Computed values

Within r2SCAN meta-GGA, CaSnTe2 (#123) is found to have a B0 of 42 GPa.
Within r2SCAN meta-GGA, CoAg2AuIn2 (P3m1) is found to have an E_form of 0.04 eV atom⁻¹.
Within HSE06 hybrid DFT, Al3S4 (#227) is found to have a computed band gap Eg of 0.00 eV.
Al2GaPAs2 (#44) (+4.5% shear strain between [100] and [001]) was studied in HSE06+D3(BJ), where its computed Eg (direct) equals 2.376 eV.
ZrP2O6H2 (#164) (+1.6% biaxial strain in the (0001) plane) was studied in HSE06+D3 (remark: doubtful), where its direction-averaged hole mass mh (harmonic mean) equals 1.904 m_e.
Within TASK, disodium cyanamide (#12) (-1% biaxial strain in the (001) plane) (remark: doubtful) is found to have a direction-averaged hole mass mh (harmonic mean) of 2.345 m_e.
Within MS0, NbOF2 (#123) is found to have an E_form of -2.83 eV atom⁻¹.
Pb2BiNbO6 (#12) was studied in r2SCAN meta-GGA, where its E_form equals -1.86 eV atom⁻¹.
Within PET-MAD-S 1.6 (machine-learned potential), Pb4SnSe5 (R-3m) is found to have a volume per atom of 29.2 Å^3/atom.
BiPSe3 (#11) (on the lattice of BiAsSe3) was studied in AM05, where its direction-averaged hole mass mh (harmonic mean) equals 0.683 m_e.
Ca2ZnIn2 (C2/m) was studied in SevenNet-l3i5 (machine-learned potential) (remark: without LO-TO splitting), where its highest-frequency Γ mode without LO–TO splitting equals 161 cm⁻¹.
Mo8Ni (#139) (on the lattice of V8Ni) was studied in HSE06 hybrid DFT, where its computed band gap Eg equals 0.00 eV.
Within WC, Au3Cu3Ga2 (#47) is found to have a D(E) averaged from about 0.2 eV below to about 0.2 eV above EF of 0.291 states/eV per atom.
LaScCu2Ni2 (#164) was studied in r2SCAN meta-GGA, where its computed band gap Eg equals 0.00 eV.
Within SOGGA11, CrFe5Pt (R3m) is found to have a net magnetization of 1.20 Bohr magnetons per atom.
Ti2PSb (#194) (-2% uniaxial strain along [11-20]) was studied in MVS, where its reflectivity R(λ = 589 nm) equals 43.66 %, its n at 589 nm equals 2.909, its extinction coefficient at 589 nm equals 2.318, its n at 193 nm equals 1.886 and its extinction coefficient at 193 nm equals 1.944.
Within r2SCAN meta-GGA, lead nickelate (#221) is found to have a density of 9.622 g/cm³, a mean nearest-neighbor separation of 2.049 Å, an a-axis lattice constant of 3.784 Å and a ⟨d⟩ from the Pb site to its 12 NNs of 2.675 Å.
PdAl2 (#225) was studied in DFT (PBEsol), where its E_form equals -0.61 eV atom⁻¹.
MgScAg2 (#123) (on the lattice of MgYAg2) was studied in optB88-vdW, where its D(E) averaged from about 0.2 eV below to about 0.2 eV above EF equals 0.654 states/eV per atom and its mean Fermi speed equals 5.059 10⁵ m/s.
Within WC, Ta2Ir2Zn (#127) is found to have a D(E) averaged from about 0.2 eV below to about 0.2 eV above EF of 0.514 states/eV per atom.
FrK2NbO4 (I-42m) was studied in HSE06 hybrid DFT, where its electron effective mass m* equals 0.51 m_e.
Within DFT (PBEsol), Ta2Se3 (P21/m) is found to have a volume per atom of 19.4 Å^3/atom.
TiRu6Ge6 (P6/mmm) (on the lattice of TiCo6Ge6) was studied in DFT (PBEsol), where its net magnetization equals 0.07 Bohr magnetons per atom.
Within r2SCAN meta-GGA, SbInF6 (#148) (-0.75% biaxial strain in the (0001) plane) is found to have an a-axis lattice constant of 5.350 Å, a unit-cell parameter c of 15.32 Å, a density of 4.600 g/cm³, a mean nearest-neighbor separation of 2.103 Å, a shortest F–X distance (X in the first shell) of 2.090 Å and a maximum first-shell F–neighbour separation r_max of 2.190 Å.